Simulation summary

| formula | symmetry | expt. | functional | result |
|---|---|---|---|---|
| monoclinic WB2O6 | P2/c | - | r²SCAN | density 4.72 g/cm³; energy above competing phases 40 meV/atom; cohesive energy 6.56 eV/atom |
| orthorhombic CsScO2 | Pbca | - | r²SCAN | density 4.23 g/cm³; energy above competing phases -23 meV/atom; cohesive energy 5.52 eV/atom |
| AlB2-type UB2 | - | density = 12.7 g/cm³ (298 K), cohesive energy = 6.22 eV per atom (derived from the formation enthalpy) | r²SCAN | density 12.90 g/cm³; energy above competing phases -128 meV/atom; cohesive energy 6.55 eV/atom; states at Fermi level 0.66 per eV per atom |
| cubic CaRh2Sn | Fm-3m | - | r²SCAN | density 8.67 g/cm³; energy above competing phases 27 meV/atom; cohesive energy 4.62 eV/atom; states at Fermi level 0.30 per eV per atom |
| rhombohedral ordered Zr0.75Ti0.25SnO3 | R-3 | - | r²SCAN | density 4.65 g/cm³; energy above competing phases 113 meV/atom; cohesive energy 6.07 eV/atom |
| orthorhombic Mo17TcS36 | Amm2 | - | r²SCAN+rVV10 | density 4.91 g/cm³; energy above competing phases 16 meV/atom; cohesive energy 5.03 eV/atom |
| ZnWN2 | P63/mmc | - | r²SCAN | density 10.06 g/cm³; energy above competing phases 73 meV/atom; cohesive energy 5.13 eV/atom; states at Fermi level 0.12 per eV per atom |
| orthorhombic Mn11Si5 | Amm2 | - | r²SCAN | density 6.05 g/cm³; cohesive energy 3.95 eV/atom; states at Fermi level 0.449 per eV per atom |